Task: estimate the DFT-HSE06 result for orthorhombic intermetallic MoIr$_2$ (Pnma) (remark: doubtful: it includes the strain energy of another functional's geometry).
Answer: formation energy -0.39 eV per atom

Q: What does MACE-MPA-0 (machine-learned potential) give for tetragonal GeS2 (I-42d)?
A: The formation energy is -0.32 eV per atom.
When GeS2 (phase not stated) is measured, the formation enthalpy is -125.4 kJ/mol (298 K).

Task: estimate the r²SCAN+SOC result for Ag3TeS3 (P21/m).
Answer: formation energy -0.03 eV per atom

Q: What does DFT-PBEsol give for monoclinic Cd$_5$HgS$_5$Se (Pm)?
A: The formation energy is -0.53 eV per atom.